Simulation summary

crystal; symmetry; case; functional; remark; result
Hf2Zr2SSe7; P3m1; neutral Se vacancy (site 5 of 7), 48-atom cell, from the pure elements; HSE06+D3(BJ); doubtful: it includes the strain energy of another functional's geometry; E_form 4.62 eV
La4CoCl5; C2/m; -; OFR2; doubtful: it includes the strain energy of another functional's geometry; enthalpy of formation -1.82 eV/atom
TiSn2PtSe8; P2/m; neutral Se-on-Sn antisite defect (site 2 of 2), 24-atom supercell; r2SCAN+rVV10; -; "mean radial shift ⟨Δr⟩ of the defect's first neighbours (negative if inward) -0.048 angstrom; displacement d_max of the most displaced host atom 0.098 angstrom"
SrCa2Al(110) surface; P4/mmm; 8.0 Å thick; r2SCAN meta-GGA; -; D(E) averaged from about 0.2 eV below to about 0.2 eV above E_F 0.939 states/eV per atom